Task: estimate the r2SCAN+rVV10 result for the (110) surface of Na2GeSe3 [Cmc21].
Answer: surface energy σ 0.38 J/m2

Task: estimate the DFT-r2SCAN result for NdB3N4 [P-62c].
Answer: crystallographic density Dx 5.38 g/cm³ and ΔE vs. competing phases 117 meV per atom

Task: estimate the DFT-r2SCAN result for Sc6HfB8N2Cl [No. 160].
Answer: K0 173 GPa

Task: estimate the DFT-HSE06 result for GdLuGaAlO6 [No. 4] (remark: the magnetic order is undecided).
Answer: maximum atomic magnetic moment μ_max 6.86 μ_B, saturation magnetization 0.00 T and magnetic energy difference ΔE = E_other − EFM (lowest-energy other order) -1 meV per magnetic atom

Q: What does r2SCAN+rVV10 give for RbThSnP3 [No. 63]?
A: The magnetic moment per atom is 0.00 μB/atom.

Task: estimate the DFT-r2SCAN result for GdIn3Ga8F36 [No. 150] (remark: the magnetic order is undecided).
Answer: maximum atomic magnetic moment μ_max 6.84 μ_B, saturation magnetization 0.13 T and magnetic energy difference ΔE = E_other − EFM (lowest-energy other order) 0.0 meV per magnetic atom

Q: What does DFT-r2SCAN give for a (230)-oriented BeGa2SiN4 surface [No. 7] (remark: may be polar)?
A: The surface energy σ is 1.97 J/m2.

Q: What does DFT-r2SCAN give for BeGa2O4 [No. 227]?
A: The shear modulus μ is 126 GPa and the Young's modulus E is 314 GPa.

Task: estimate the DFT-r2SCAN result for CsCu3Sc12Ge3Te12 [P-62m] (remark: the magnetic order is undecided).
Answer: magnetic moment per atom 0.07 μB/atom

Task: estimate the PBEsol against the same mixture relaxed again result for Ga2AlSe3 [No. 162] (compare: mixture).
Answer: formation energy with respect to competing phases (PBEsol) 47 meV per atom

Task: estimate the DFT-r2SCAN result for LiTbP4O12 [No. 15].
Answer: crystallographic density Dx 3.61 g/cm³ and ΔE vs. competing phases -20 meV per atom

Q: What does DFT-r2SCAN give for CsBC8 [No. 194]?
A: The enthalpy of formation is -0.12 eV per atom.

Task: estimate the r2SCAN+rVV10 result for BaHI [No. 129].
Answer: K0 30 GPa

Q: What does r2SCAN+rVV10 give for Si3SbBr [No. 156]?
A: The enthalpy of formation is -0.13 eV per atom.

Q: What does DFT-r2SCAN give for a (010)-oriented SrBeF4 surface [No. 14]?
A: The VBM depth below vacuum is 8.98 eV.

Task: estimate the r2SCAN+rVV10 result for a (10-1)-oriented LiVO3·H2O surface [No. 11].
Answer: surface energy σ 0.52 J/m2

Q: What does r2SCAN+rVV10 give for TlSi9 [No. 166] (no spin)?
A: The V/N is 21.2 Å³ per atom.

Task: estimate the DFT-r2SCAN result for Zn3W3O8 [No. 186].
Answer: enthalpy of formation -1.77 eV per atom

Q: What does the study of doping limits (r2SCAN, against HSE06's band edges) give for In8Ga6O21 [No. 176]?
A: The lowest Fermi level attainable by p-type doping, referenced to the VBM is 0.98 eV and the n-type doping limit below the CBM is -1.69 eV.

Q: What does DFT-HSE06 give for Tl2ZrO5 [No. 62]?
A: The calculated Eg is 1.53 eV.

Q: What does r2SCAN+rVV10 give for Al2Te2Se [No. 9]?
A: The V/N is 29.9 Å³ per atom.

Q: What does DFT-r2SCAN give for ThGeO [Pmmm]?
A: The crystallographic density Dx is 9.55 g/cm³, the ΔE vs. competing phases is 58 meV per atom, the cohesive energy Ec is 6.60 eV per atom and the DOS at the Fermi level is 0.30 per eV per atom.

Q: What does r2SCAN+rVV10 give for a sulfur-for-bromine substitution (S(Br)) in Rb3As2Br9 [No. 164]?
A: The defect luminescence FWHM at 300 K is 0.55 eV and the Huang–Rhys parameter S of the defect center is 49.0.

In the lab, SiC (phase not stated) shows a density of 3.2 g/cm³ (fiber) and a cohesive energy of 1230 kJ/mol (enthalpy of atomization).
Q: What does DFT-r2SCAN give for SiC [No. 186]?
A: The crystallographic density Dx is 3.18 g/cm³, the ΔE vs. competing phases is 45 meV per atom and the cohesive energy Ec is 6.40 eV per atom.